Computed values

Sc2Si (Pnma, #62), (013) facet by r2SCAN+rVV10 → surface energy 1.60 J/m2
K3AuSi4 (Pmmn, #59) by r²SCAN → formation energy -0.21 eV/atom
Y3AlO6 (Cmc21) by r2SCAN0 → calculated least direct gap 7.39 eV, density 5.03 g/cm³, energy above competing phases 18 meV/atom
SrTa6O16 (Amm2, #38) by r2SCANh → calculated band gap 3.73 eV
V5AlC2 (Immm, #71), (103) facet by r²SCAN → work function 4.93 eV
Ag6Zn7 (I4/mmm, #139) by GGA-PBEsol → calculated band gap 0.00 eV
Ag3ZnIn (P-1, #2) by r²SCAN → volume 17.7 Å³/atom
Nb2CS MAX phase by r²SCAN → shear modulus 99 GPa, Young's modulus 254 GPa
In5SnSb3Te (P1) by r2SCAN+rVV10 (remark: without scattering by electrons) → lattice thermal conductivity along a at 300 K by the Boltzmann equation in r2SCAN 5.63 W/(m K), lattice thermal conductivity along b at 300 K by the Boltzmann equation in r2SCAN 5.71 W/(m K), lattice thermal conductivity along c at 300 K by the Boltzmann equation in r2SCAN 5.64 W/(m K), mean lattice thermal conductivity with one isotope of each element at 300 K by the Boltzmann equation in r2SCAN 5.72 W/(m K), lattice thermal conductivity in its best direction at 300 K by the Boltzmann equation in r2SCAN 5.79 W/(m K)
RbSb2Se4 (P-1), (10-1) surface by r2SCAN+rVV10 → ionization energy 4.19 eV
Pd4Si (I4/m, #87) by r2SCAN, from the Fermi surface → mean plasma frequency 5.60 eV
LaInO (P4/nmm, #129), (201) facet by r²SCAN → surface energy 0.61 J/m2
Sc2HfN2 (Immm, #71) by r²SCAN → shear modulus 110 GPa, Young's modulus 270 GPa
SnSi3Te4 (R3m, #160) by r2SCAN+rVV10 → lattice thermal conductivity along a at 300 K by the Boltzmann equation in r2SCAN 2.42 W/(m K), lattice thermal conductivity along b at 300 K by the Boltzmann equation in r2SCAN 2.42 W/(m K), lattice thermal conductivity along c at 300 K by the Boltzmann equation in r2SCAN 2.08 W/(m K), free path beyond which half of the heat is carried at 300 K by the Boltzmann equation in r2SCAN 13.2 nm, mean lattice thermal conductivity with one isotope of each element at 300 K by the Boltzmann equation in r2SCAN 2.33 W/(m K), share of the heat-carrying phonons' scattering that is by four-phonon collisions at 300 K by the Boltzmann equation in r2SCAN 9.7 %
NaPt2Se3 (P6_3mc, #186) by HSE → calculated least direct gap 1.70 eV
Mn3Co4Al (P4/mmm) by r²SCAN → calculated band gap 0.00 eV